{"formula": "a parallel bilayer of CdI2-type ZnBr2 midway between AbC AbC and AbC BcA stacking", "case": "sites lettered from the bottom, anions in capitals", "xc": "rev-vdW-DF2", "remark": "not checked against measurements; sensitive to the choice of valence shells", "relative stacking energy (AbC AbC taken as zero) [meV per unit cell]": 12.24, "vdW gap d_vdW (atomic plane to atomic plane) [Å]": 3.363}
{"formula": "α-cristobalite SiO2(101) with 4.9 single silanols per nm²", "case": "band of the O-H stretch of OH bonded to Si (2 modes per cell) at the reacting site after the step Hf-O-H* + HfCl4 → Hf-O-HfCl3* + HCl (earlier: HfCl4 binds at O-H and loses Cl as HCl, then H2O replaces the grafted group's Cl with OH, releasing HCl (three times)), 1.6 nm² cell", "xc": "rev-vdW-DF2", "remark": "not checked against measurements; the product may have lower forms", "IR intensity per cell with the field normal to the surface [km/mol]": 15}
{"formula": "zirconium silicate model compound Si(OH)3-OZr(OH)3 undergoing H3PO4-facilitated Si–O hydrolysis in water", "case": "associative attack at 1 molar etchant, with 3 more water molecules included explicitly", "xc": "ωB97M-V/SMD//B3LYP-D4", "remark": "this method missed its lab check; includes the metal's uptake of water; the metal may hold too few waters; forms with a further bridge, which can be much lower, were left out", "free energy at 25 °C of the third activated complex (cleavage of the Si-O bond) with the separated reactants taken as zero [kJ mol⁻¹]": 11.0}
{"formula": "the reaction H2* → 2 H* on Al/Co-terminated CoAl(110) precovered with 14.3 Al per nm²", "case": "0.91 nm² cell", "xc": "harmonic transition-state theory on r2SCAN+rVV10//rev-vdW-DF2", "remark": "the same calculation in rev-vdW-DF2 missed its lab check on clean surfaces' barriers; an adsorbed state may be short-lived; the slab's lower magnetic state isn't used", "log10 of the forward rate constant in s⁻¹ at 200 °C": 4.2, "log10 of the forward rate constant in s⁻¹ at 300 °C": 5.1, "log10 of the forward rate constant in s⁻¹ at 400 °C": 5.8}
{"formula": "ZnEt2 adsorbed on hydroxylated monoclinic ZrO2(-111), with 2.3 terminal OH, 2.3 bridging OH and 2.3 H2O per nm²", "case": "coverage 0.75 per nm², intact", "xc": "r2SCAN+rVV10", "shortest adsorbate–surface C–Zr distance [Å]": 2.72, "shortest adsorbate–surface H–Zr distance [Å]": 2.32, "shortest adsorbate–surface Zn–O distance [Å]": 2.12, "maximum change in Zn–C bond length upon adsorption [Å]": 0.133}
{"formula": "product complex of the gas-phase abstraction Rh(cod)Cp + F → Rh(cyclo[CH2CH2CHCHCH2CHCHCH])Cp + HF", "case": "doublet; cod: 1,5-cyclooctadiene", "xc": "PBE0-D3(BJ)//ωB97X-D3(BJ)", "remark": "not checked against measurements", "enthalpy change from the free reactants at 298 K [kJ mol⁻¹]": -224.4}
{"formula": "A-La2O3", "case": "interstitial oxygen complexed with a silicon atom occupying a lanthanum lattice site, charge +2, spin 1/2, about Cs symmetry, nucleus: Si with 4 O at 1.65 to 1.68 Å, part of the defect, 2.96 Å from the atom with the most spin", "xc": "r2SCAN on HSE06 geometries", "spin density integrated over the atom's Voronoi cell [electrons]": -0.002}
{"formula": "Si-O bond of Si(OH)3-OC(O)CH3 (model cluster of deposited SiO2) cleaved in water by HF", "case": "associative attack at 1 molar etchant, with 3 more water molecules included explicitly", "xc": "PBE0-D3(BJ)/SMD//B3LYP-D4", "remark": "this method missed its lab check", "Gibbs energy change ΔG for forming the prereaction complex from the separated reactants at 25 °C [kJ mol⁻¹]": 11.3, "Gibbs free energy of the first transition state (Si-F bond formation and 2 H transfers) relative to the separated reactants at 25 °C [kJ mol⁻¹]": 40.2, "Gibbs energy change from the separated reactants to the first intermediate (adduct) at 25 °C [kJ mol⁻¹]": 12.0, "G(TS2) − G(separated reactants) for H transfer at 25 °C [kJ mol⁻¹]": 5.4, "Gibbs energy ΔG of the 2nd intermediate (addition complex) relative to the infinitely separated reactants at 25 °C [kJ mol⁻¹]": 5.0, "relative Gibbs energy of the post-reaction complex (25 °C, separated reactants as zero) [kJ mol⁻¹]": -28.8}
{"formula": "amorphous ternary oxide containing gallium and zinc in a mole ratio of 1 to 5", "case": "O atom (bonded to 1 Ga and 2 Zn at 1.84 to 1.95 Å), pristine structure from quench run 4", "xc": "r2SCAN", "remark": "such values missed their lab check; a learned potential made the glass", "¹⁷O quadrupolar coupling constant C_Q [MHz]": 5.27, "EFG tensor asymmetry": 0.30}
{"formula": "alpha-Al2O3", "sg": "R-3c", "case": "Ge on Al's site next to Zn on Al's site, charge -1, spin 1/2, about C3 symmetry, nucleus: Ge with 6 O at 1.99 to 2.07 Å, part of the defect and with the most spin", "xc": "PBEsol on HSE06 geometries", "remark": "this charge is never the stable one", "e²qQ/h of ⁷³Ge [MHz]": 6.60, "spin density integrated over the atom's Voronoi cell [electrons]": 0.375}
{"formula": "S in place of one Co atom 1.9 Å below the Co/Si-terminated CoSi2(110) surface", "xc": "RPBE on rescaled rev-vdW-DF2 geometries", "remark": "the same calculation in rev-vdW-DF2 missed its lab check on pure metals; metastable, as the impurity lies over 1 eV lower away from the site", "reaction energy for replacing one Co with S, consuming H2S(g) and forming H2(g) and ferromagnetic Co(s) [eV]": 2.40, "E_seg (vs. equivalent site 3.8 Å deep, negative when this site is preferred) [eV]": -0.04}
{"formula": "Ga segregated to the coincidence interface between Mo(110) and Ru(0001)", "case": "substitutional solute, most open Mo site, 1.05 nm² of interface per solute atom, 15:16 commensurate surface cells, in-plane rotation 24.7°, ruthenium strained 3% and 0.9%", "xc": "r2SCAN", "remark": "not checked against measurements; an idealized interface, with no sites tried inside the Ru", "E_seg relative to a substitutional site in bulk Mo (negative if bound) [eV]": -0.38}
{"formula": "W diffusion along the Σ3 (110) twist grain boundary in bcc Mo", "xc": "PBEsol", "remark": "the same calculation in r2SCAN missed its lab check", "segregation energy referenced to the solute's lowest-energy site in bulk Mo (negative values favor segregation) [eV]": 0.01}
{"formula": "an N vacancy near the interface of pseudomorphic Al0.5Ga0.5N on GaN(0001)", "case": "1.6 Å into the GaN from interface 1, the Ga face, (0001), of GaN against Al0.5Ga0.5N, at a site bonded to 4 Ga", "xc": "HSE06", "remark": "one site in one model; a metastable level; this method missed its lab check", "E_T,vert(+2→+1) − E_V(GaN) [eV]": 1.35, "E_rel (q: +2 → +1, after the vertical transition) [eV]": 0.95, "mass-weighted structural difference between the equilibrium geometries in charge states +2 and +1 [amu^½ Å]": 3.6}
{"formula": "fluorinated rutile-type GeO2(110) bearing 5.6 terminal and 5.6 bridging F per nm², following O-to-F exchange of 0.9 O/nm² (2 F per O)", "case": "A = 1.07 nm² per surface cell", "xc": "r2SCAN+rVV10", "remark": "a rebuilt layer, which a real surface needn't reach; sensitive to the slab's thickness", "initial mean Bader charge on lifted surface Ge with 1 bonds to added F [e]": 2.65, "mean Bader charge of lifted surface Ge bonded to 1 F from the added atoms, after modification [e]": 2.65, "mean length of the intact back bonds to F, O before the modification (lifted surface Ge bonded to 1 F of the added atoms) [Å]": 1.872, "mean length of the intact back bonds to F, O after the modification (lifted surface Ge bonded to 1 F of the added atoms) [Å]": 1.848}
{"formula": "gas-phase silylation Ni(tmeda)Cl2 + SiH4 → Ni(tmeda)(SiH3)Cl + HCl", "case": "tmeda: tetramethylethylenediamine", "xc": "r2SCAN-D4//ωB97X-D3(BJ)", "remark": "not checked against measurements; the saddle lies below the separated products", "enthalpy of the singlet transition state relative to the separated reactants at 298 K [kJ mol⁻¹]": 96.6}